Task: estimate the r²SCAN+rVV10//rev-vdW-DF2 result for CH3CNHCH3* on Rh(111) (remark: the same calculation in rev-vdW-DF2 missed its lab check; the slab's lower magnetic state isn't used).
Answer: ΔE_form with CH4, NH3 and H2 gases as the energy reference 1.78 eV

Task: estimate the rev-vdW-DF2 result for CCHCC* on Cu(111) (remark: this method missed its lab check).
Answer: ΔEf [CH4(g)/H2(g) reference] 7.98 eV

Task: estimate the rev-vdW-DF2 result for CH2CHCH2O* on Ru(0001) (remark: this method missed its lab check).
Answer: ΔE_form with CH4, H2O and H2 gases as the energy reference 1.95 eV

Task: estimate the DD-PBE0 result for nitrogen incorporated in place of oxygen in the amorphous InGaZnO4 network (Fermi energy at the conduction band edge, ½N2 and ½O2 reference states, O site formerly bound to Ga (1.84 Å), Zn (1.96 Å), In (2.19 Å)) (remark: a learned potential made the glass; not checked against measurements, and a related check on crystals missed; one site in one model; includes a lasting rearrangement of the glass).
Answer: formation energy in charge state +1 6.13 eV and formation energy in charge state -1 3.66 eV

Task: estimate the DD-PBE0 result for interstitial F in amorphous In-Ga-Zn oxide (In:Ga:Zn = 5:1:6) (at a site where it rests at charge -1 as a fluoride ion, with F bonded to Zn at 1.95 Å, Zn at 2.05 Å, Zn at 2.12 Å, Fermi level at the conduction band minimum, against ½F2) (remark: a learned potential made the glass; not checked against measurements; one site in one model).
Answer: formation energy in charge state -1 -3.49 eV

Task: estimate the rev-vdW-DF2 result for SiH2CH3 adsorbed on Mo(110) (remark: this method missed its lab check).
Answer: ΔE_form with CH4, SiH4 and H2 gases as the energy reference -1.98 eV

Q: What does HSE06 (relaxed in HSE06) give for interstitial O in amorphous In2O3 (at a site where it rests at charge 0 as a peroxide ion, with O bonded to In at 2.13 Å, and O bonded to In at 2.11 Å, In at 2.17 Å, Fermi level at the conduction band minimum, against ½O2) (remark: a learned potential made the glass; not checked against measurements, and a related check on crystals missed; one site in one model)?
A: The formation energy in charge state 0 is 0.86 eV.

Task: estimate the HSE06 result for vacant O site near the boundary between non-crystalline Al2O3 and non-crystalline InGaZn4O7 (3.0 Å from interface 1 in a-Al2O3, coordinated by 3 Al, EF at the a-InGaZn4O7 VBM, chemical potential referenced to O2 molecules) (remark: one site in one model; not checked against measurements).
Answer: defect formation energy in charge state 0 6.70 eV

Task: estimate the r2SCAN result for F_i defect in amorphous Ga-Zn oxide, cation ratio Ga:Zn = 1:5 (site where it relaxes to a fluoride ion in charge state -1, F coordinated to two Zn atoms at 2.03 and 2.05 Å, EF at the CBM, relative to ½F2) (remark: a learned potential made the glass; not checked against measurements; one site in one model).
Answer: formation energy in charge state -1 -3.20 eV

Task: estimate the HSE06 result for a peroxo species hosting self-trapped holes (charge state +2) in amorphous In-Ga-Zn-O (cation composition 3:2:1) (on atoms within a few Å of an O site at the top of the valence band, originally bonded to Ga at 2.01 Å, In at 2.12 Å, In at 2.12 Å, Zn at 2.15 Å, Fermi level at the conduction band minimum, against the perfect film) (remark: a learned potential made the glass; not checked against measurements, and a related check on crystals missed; one site in one model).
Answer: formation energy in charge state +2 3.43 eV

Q: What does rev-vdW-DF2 give for monatomic hydrogen adsorbed on the (111) facet of NiSi terminated by both Ni and Si after adsorption of 2.6 silicon atoms per square nanometer (supercell area of 1.16 nm²) (remark: this method missed its lab check on clean surfaces)?
A: The energy of formation from H2(g) is -0.34 eV and the change in adsorption energy relative to the clean surface (positive = weaker binding) is 0.26 eV.

Q: What does optB88-vdW//rev-vdW-DF2 give for Ir(cyclo[C(CHCH3)CHCHCHCH]) adsorbed on Ir(111) precovered with 5.8 O per nm² (1.03 nm² cell) (remark: the same calculation in rev-vdW-DF2 missed its lab check on clean surfaces)?
A: The energy of formation from Ir(s), CH4(g) and H2(g) is 6.85 eV and the change in adsorption energy relative to the clean surface (positive = weaker binding) is 0.42 eV.

Task: estimate the r2SCAN result for an O vacancy in the near-interface region of a SiO2/Si3N4 heterostructure (1.5 Å from interface 1 in a-SiO2, coordinated by 2 Si, EF at the a-Si3N4 VBM, chemical potential referenced to O2 molecules) (remark: one site in one model; includes a wider rearrangement of the stack; not checked against measurements).
Answer: defect formation energy in charge state 0 5.00 eV

Task: estimate the optB88-vdW//rev-vdW-DF2 result for Al(CH3)2 on CH3-covered, Al-terminated θ-CuAl2(001) (CH3 coverage 6.8 nm⁻²) (supercell area of 1.46 nm²) (remark: the same calculation in rev-vdW-DF2 missed its lab check on clean surfaces; the surface itself rearranges; the layer rearranges into a higher form than its reference, and a lower one may exist).
Answer: energy of formation from Al(s), CH4(g) and H2(g) 1.25 eV and change in adsorption energy relative to the clean surface (positive = weaker binding) 0.60 eV

Task: estimate the HSE06 result for O_i in a-In-Ga-Zn-O (In:Ga:Zn = 1:3:6) (at a site where it rests at charge 0 as a peroxide ion, with O bonded to Ga at 1.92 Å, Zn at 2.02 Å, and O bonded to Zn at 2.05 Å, Zn at 2.06 Å, In at 2.65 Å, Fermi level at the conduction band minimum, against ½O2) (remark: a learned potential made the glass; not checked against measurements, and a related check on crystals missed; one site in one model).
Answer: formation energy in charge state 0 1.18 eV and formation energy in charge state -2 -1.09 eV

Task: estimate the HSE06 (relaxed in HSE06) result for substitutional N on the O site in amorphous In-Zn-O (In:Zn = 1:3) (O site originally coordinated by three Zn (1.95, 1.99, 2.04 Å) and one In (2.08 Å), EF at the CBM, referenced to ½N2 and ½O2) (remark: a learned potential made the glass; not checked against measurements, and a related check on crystals missed; one site in one model; may include the glass's own relaxation).
Answer: formation energy in charge state +1 5.08 eV, formation energy in charge state 0 4.73 eV and formation energy in charge state -1 4.01 eV

Task: estimate the RPBE//rev-vdW-DF2 result for Mo((CH3)3CNH)(NH2) adsorbed on Mo/N-terminated β-Mo2N(001) (remark: the same calculation in rev-vdW-DF2 missed its lab check; the program warned about an electronic state).
Answer: E_f (vs. Mo(s), CH4(g), NH3(g), H2(g)) 3.37 eV

Task: estimate the optB88-vdW//rev-vdW-DF2 result for PF2 adsorbed on Co(0001) (remark: the same calculation in rev-vdW-DF2 missed its lab check).
Answer: ΔE_form with HF, PH3 and H2 gases as the energy reference -2.37 eV

Q: What does RPBE//rev-vdW-DF2 give for surface-bound SiI2CH3 on silicon-terminated C54-TiSi2(111) (remark: the same calculation in rev-vdW-DF2 missed its lab check)?
A: The E_f (vs. CH4(g), SiH4(g), HI(g), H2(g)) is -1.04 eV.